crystal & space group & functional & remark & ΔH_mix relative to Pb4SSeTe2 (Pmm2) and Ge4SSeTe2 (Pmm2) [meV per atom] \\
\hline
orthorhombic PbGe3SSeTe2 & Pmm2 & rev-vdW-DF2 & doubtful: it includes the strain energy of another functional's geometry & 6.661 \\